Calculated properties

r2SCAN predicts that WSb2 (Pnnm) has a density of states N(E) averaged over approximately EF ± 0.2 eV of 0.739 states/eV per atom. BLYP+SOC gives Ti2FeCo (P4/mmm) a density of states N(E) averaged over approximately EF ± 0.2 eV of 0.843 states/eV per atom, a largest atomic spin magnetic moment of 0.625 μ_B and a maximum magnitude of the site-projected orbital moment of 0.024 μ_B.